formula, space group, system, method, remark, magnetic moment [μB/atom]
K2CrOCl5, No. 8, -, vdW-DF-cx, -, 0.11
CaMgVI6, No. 149, "under biaxial strain of +2% in the (0001) plane, other dimensions fixed", rVV10, -, 0.33
NiCo4Pd, P2/m, -, DFT-HSE06, -, 1.60
CsCl-type NiMn, -, "uniaxially strained by +1.6% along [110], zero transverse strain", DFT-PBEsol, -, 2.16
Mn2Co3Al, No. 65, -, BEEF-vdW, -, 1.35
TiCoRuCu, No. 216, -, DFT-r2SCAN, -, 0.37
CaVO2, R-3m, -, DFT (LDA), not the ground state, 0.43
SrCr2C2, No. 139, -, vdW-DF-cx, -, 0.07
MgMn2O3, No. 71, in the MgCu2O3 lattice, DFT-HSE06, -, 1.67
CrIr3, No. 221, +0.75% biaxial strain parallel to (110), v2-sregTM, -, 0.33
L12 Fe3Ga, Pm-3m, +1% biaxial strain in the (001) plane, DFT-HSE06, -, 2.10
VCrSe4, No. 10, -, rVV10, doubtful: two programs disagree under rVV10, 0.27